L12 Co₃V, (111) face, 4.0 Å slab by PBEsol+SOC (remark: doubtful) -> surface energy 2.81 J/m²
RhCrTi₂ [No. 123], (110) face, 4.2 Å slab by PET-OMat-S (machine-learned potential) -> surface energy 2.07 J/m²
AlAuHf [No. 187], (11-20) face, 8.8 Å slab by MS1 -> surface energy 1.85 J/m²
ReLaK₂N₄ [No. 82], (100) face, 15.2 Å slab by PET-OMat-S (machine-learned potential) -> surface energy 0.35 J/m²
TaMo2Si6 [C2/m], (100) surface, 5.9 Å film by vdW-DF3-opt1 (remark: doubtful: it includes the strain energy of another functional's geometry) -> surface energy 2.55 J/m²
CmCl3 [P63/m], (0001) surface, 6.2 Å film by optPBE-vdW (remark: doubtful: it includes the strain energy of another functional's geometry) -> surface energy 0.50 J/m²
Al₂MoTi [No. 44], (010) face, 6.3 Å slab by r2SCAN+D3(BJ)-ATM -> surface energy 2.24 J/m²
Nb5Ru6Pt [Immm], (001) surface, 6.3 Å film by HISS (remark: doubtful: it includes the strain energy of another functional's geometry) -> surface energy 3.11 J/m²